Simulation summary

Q: What does r2SCAN+rVV10 give for AlN(0001), with three F for every four top Al atoms, after replacing 6.0 N per nm² by 3 F each (1.00 nm² cell) (remark: a rebuilt layer, which a real surface needn't reach; from a provisional projection; the polar slab has an unscreened field)?
A: The mean ICOHP of the intact back bonds to F, N before the modification (surface Al bonded to 2 F of the added atoms) is -5.08 eV and the mean ICOHP of the intact back bonds to F, N after the modification (surface Al bonded to 2 F of the added atoms) is -5.36 eV.